First-principles data

Ga-substituted AlN (P63mc, Al-site dopant fraction 2.78%, dopant concentration 1.3×10²¹ cm⁻³), without spin-orbit coupling, periodic arrangement of neutral dopant atoms, undoped bulk r2SCAN cell dimensions by HSE06 on r2SCAN geometries (remark: not checked against measurements) -> CB group velocity divided by that of the pristine host, corrected for supercell folding and taken at the level one electron per impurity atom would reach 1, Bloch character of the unfolded conduction band at the filling level for one electron per dopant atom 98 %, projection of the conduction band onto Ga atoms at the Fermi energy for one electron per dopant atom 4.6 %, contribution of the replaced host atom to the conduction band before doping, at the Fermi level for one electron per dopant 1.8 %
Zn-site-doped ZnSe (F-43m) with 3.4×10²⁰ Li atoms per cm³ (1.56% of that sublattice), without spin-orbit coupling, periodic arrangement of neutral dopant atoms, undoped bulk r2SCAN cell dimensions by TASK on r2SCAN geometries (remark: not checked against measurements) -> zone-folding-corrected Fermi velocity ratio vF(doped)/vF(undoped band) 0.96, band-unfolding weight on the Fermi surface 95 %, projection of the band onto Li atoms at the Fermi surface 0.3 %, fraction of the band on the replaced host atom prior to doping, at the Fermi surface 0.4 %
Zn-doped γ-InSe (space group R3m), 6.25% Zn on the In sublattice, 1.1×10²¹ cm⁻³, bulk vdW solid, neutral dopant array, site coordinated by 3 Se plus 1 In in the lower half of the layer (z), undoped-host lattice parameters from r2SCAN+rVV10, site point group 3m, SOC off by TASK on r2SCAN+rVV10 geometries (remark: not checked against measurements; another form is close in energy, and other methods may prefer it; the mass is rough, as the band is strongly mixed) -> zone-folding-corrected Fermi velocity ratio vF(doped)/vF(undoped band) 1.03
heavily doped β-Ga2O3 (C2/m) in which La occupies 1.67% of the Ga positions (N_La = 6.3×10²⁰ cm⁻³), neutral dopant in a periodic supercell, site coordinated by 6 O, undoped r2SCAN lattice parameters, without SOC by DFT (r2SCAN) (remark: not checked against measurements) -> CB group velocity divided by that of the pristine host, corrected for supercell folding and taken at the level one electron per impurity atom would reach 0.99, Bloch character of the unfolded conduction band at the filling level for one electron per dopant atom 96 %, projection of the conduction band onto La atoms at the Fermi energy for one electron per dopant atom 0.2 %, contribution of the replaced host atom to the conduction band before doping, at the Fermi level for one electron per dopant 0.9 %
InAlP2:C (space group P-4m2) with C substituting 1.56% of P, [C_P] = 3.4×10²⁰ cm⁻³, ordered alloy, neutral dopants in a periodic supercell, undoped r2SCAN lattice parameters, without SOC by DFT (r2SCAN) (remark: not checked against measurements) -> zone-folding-corrected Fermi velocity ratio vF(doped)/vF(undoped band) 0.98, band-unfolding weight on the Fermi surface 97 %, projection of the band onto C atoms at the Fermi surface 1.7 %, fraction of the band on the replaced host atom prior to doping, at the Fermi surface 1.2 %
Si3Ge (P-4m2) with Sb on 1.56% of the Ge sites (1.9×10²⁰ cm⁻³), ordered alloy, periodic array of neutral dopants, at the undoped r2SCAN lattice, no spin-orbit coupling by LAK on r2SCAN geometries (remark: not checked against measurements) -> zone-folding-corrected Fermi velocity ratio vF(doped)/vF(undoped band) 1, band-unfolding weight on the Fermi surface 97 %, projection of the band onto Sb atoms at the Fermi surface 2.3 %, fraction of the band on the replaced host atom prior to doping, at the Fermi surface 0.6 %
3C-SiC (F-43m) with Zn on 1.56% of the Si sites (7.6×10²⁰ cm⁻³), periodic array of neutral dopants, at the undoped r2SCAN lattice, no spin-orbit coupling by TASK on r2SCAN geometries (remark: not checked against measurements) -> band velocity ratio to the undoped crystal, valence band, unfolded from the dopant superlattice, at the one-hole-per-dopant level 0.82, retained spectral weight of the unfolded valence band at the energy corresponding to one hole per dopant 61 %, Zn site projection of the valence band at the Fermi level of one hole per dopant 5.1 %, undoped-host share of the valence band on the replaced atom at the Fermi level for one hole per dopant 0.4 %
WS2 (2H polytype, P63/mmc) containing 7.7×10²⁰ Mo atoms per cm³ on 4.17% of its W lattice sites, layered bulk crystal, periodic neutral dopants, pristine r2SCAN+rVV10 cell, no SOC by LAK on r2SCAN+rVV10 geometries (remark: not checked against measurements) -> CB group velocity divided by that of the pristine host, corrected for supercell folding and taken at the level one electron per impurity atom would reach 0.99, Bloch character of the unfolded conduction band at the filling level for one electron per dopant atom 97 %, projection of the conduction band onto Mo atoms at the Fermi energy for one electron per dopant atom 4.2 %, contribution of the replaced host atom to the conduction band before doping, at the Fermi level for one electron per dopant 3.1 %
Ge-site-doped SiGe (F-43m) with 7.3×10²⁰ O atoms per cm³ (3.12% of that sublattice), ordered alloy, periodic array of neutral dopants, at the undoped r2SCAN lattice, site symmetry mm2, no spin-orbit coupling by DFT (r2SCAN) (remark: not checked against measurements) -> CB group velocity divided by that of the pristine host, corrected for supercell folding and taken at the level one electron per impurity atom would reach 0.93, Bloch character of the unfolded conduction band at the filling level for one electron per dopant atom 69 %, projection of the conduction band onto O atoms at the Fermi energy for one electron per dopant atom 1.9 %, contribution of the replaced host atom to the conduction band before doping, at the Fermi level for one electron per dopant 1.6 %
Zn2SnO4 (P4122):Hf_Zn 6.25%, 1.5×10²¹ cm⁻³, periodically repeated neutral dopants, site with 6 O neighbors and point symmetry 2, r2SCAN lattice constants of the pristine host, no SOC by TASK on r2SCAN geometries (remark: not checked against measurements; another form is close in energy, and other methods may prefer it) -> zone-folding-corrected Fermi velocity ratio vF(doped)/vF(undoped band) 0.94, band-unfolding weight on the Fermi surface 95 %, projection of the band onto Hf atoms at the Fermi surface 1.9 %, fraction of the band on the replaced host atom prior to doping, at the Fermi surface 0.7 %
Ga-site-doped GaP (F-43m) with 7.7×10²⁰ Cd atoms per cm³ (3.12% of that sublattice), without spin-orbit coupling, periodic arrangement of neutral dopant atoms, undoped bulk r2SCAN cell dimensions by TASK on r2SCAN geometries (remark: not checked against measurements) -> zone-folding-corrected Fermi velocity ratio vF(doped)/vF(undoped band) 0.96, band-unfolding weight on the Fermi surface 83 %, projection of the band onto Cd atoms at the Fermi surface 4.7 %, fraction of the band on the replaced host atom prior to doping, at the Fermi surface 0.8 %
Sb-site-doped InSb (F-43m) with 9.0×10²⁰ C atoms per cm³ (6.25% of that sublattice), non-SOC calculation, ordered array of charge-neutral dopants, undoped r2SCAN+rVV10 cell parameters by DFT (r2SCAN) (remark: not checked against measurements) -> zone-folding-corrected Fermi velocity ratio vF(doped)/vF(undoped band) 0.94, band-unfolding weight on the Fermi surface 86 %, projection of the band onto C atoms at the Fermi surface 1.3 %, fraction of the band on the replaced host atom prior to doping, at the Fermi surface 4.9 %